Computed values

r2SCAN gives lithium vanadium fluoride (LiV₂F₆) (space group P-31c) a highest magnetic moment on any atom of 2.01 μ_B, a net magnetization of 0.60 T, an unsigned degree of spin polarisation at E_F of 100 % and an energy of the lowest non-ferromagnetic order relative to the ferromagnetic state of 7.3 meV per magnetic atom.

r2SCAN+U gives indium molybdenum bromide (In₃MoBr₅) (space group C2/m) a highest magnetic moment on any atom of 2.88 μ_B, a net magnetization of 0.00 T and an energy of the lowest non-ferromagnetic order relative to the ferromagnetic state of -49 meV per magnetic atom.

PBE predicts that CGaMn₂ MAX phase (space group P6₃/mmc) has a net magnetization of 0.9 μB/atom.

r2SCAN+rVV10 predicts that BBaH₃O₄ (space group P-1) has a ρ of 4.00 g/cm3, a decomposition energy ΔE_d (compound minus competing phases) of 55 meV/atom and a cohesive energy per atom of 5.02 eV atom⁻¹.

r2SCAN+rVV10 predicts that Br₆Se₃W (space group P-1) has a heat of formation of -0.4 eV atom⁻¹.

PBE predicts that epsilon-FeHO₂ has a calculated min. direct gap of 0.50 eV.

r2SCAN gives yttrium manganese arsenide (YMnAs₂) (space group R-3m) a mean atomic volume of 21 Å³/atom.

r2SCAN+rVV10 gives OTe₂V₂ (space group I4/mmm) a mean atomic volume of 21 Å³/atom.

r2SCAN+rVV10 predicts that rubidium chromium bromide (RbCrBr₃) (space group Pm-3m) has a net magnetization of 0.8 μB/atom.

r2SCAN+rVV10 gives Ba5O3I4 (space group Imm2) a heat of formation of -2.5 eV atom⁻¹.

HSEsol gives CaGeLi₂Se₄ (space group I-4) a calculated min. direct gap of 3.06 eV and a ρ of 3.52 g/cm3.

r2SCAN gives NOW (space group P2₁/m) a heat of formation of -1.1 eV atom⁻¹.